DFT results

| Compound | Symmetry | System | Functional | Calculated VBM–CBM gap [eV] |
|---|---|---|---|---|
| Mg-La-Pd-Al compound MgLaPd2Al | I-4m2, no. 119 | - | optB88-vdW | 0.00 |
| HgCd4S3Te2 | R3m, no. 160 | +4.5% shear strain between [11-20] and [1-100] | PBEsol+D3(BJ) | 0.00 |